Computed values

| Compound | System | Functional | Remark | Result |
|---|---|---|---|---|
| Ru dissolved interstitially in a-SiCN:H with 21% H | q = +2, EF = Eg/2 above the VBM, average of the lowest-energy sites of all cells | r2SCAN+rVV10 on r2SCAN geometries | not checked against measurements; the glass is a bond-switching model; charge or spin leaves the guest in some cells; the guest binds to a flaw of the glass in some cells; the glass settled further in some cells | E_sol (ref. bulk Ru) 3.10 eV; solution energy relative to an isolated Ru atom -3.58 eV |
| amorphous SiOC (9 at.% C, no H, modeled as Si42C10O64) | one Ne atom, lowest-energy solute site in one amorphous cell, centred 2.92 Å from the nearest atom of the solute-free host, minimum solute–host separation r(Ne–O) = 2.92 Å | r2SCAN on r2SCAN+rVV10 geometries | not checked against measurements; the glass is a bond-switching model | incorporation energy relative to the isolated gas species (negative if bound) -0.05 eV |